Q: What does r²SCAN give for orthorhombic BaMg5Sb4 in Pmmn?
A: The magnetic moment is 0.00 μB per atom.

Q: What does r²SCAN+rVV10 give for hexagonal Cs2HfBr6 in P63mc?
A: The magnetic moment is 0.00 μB per atom.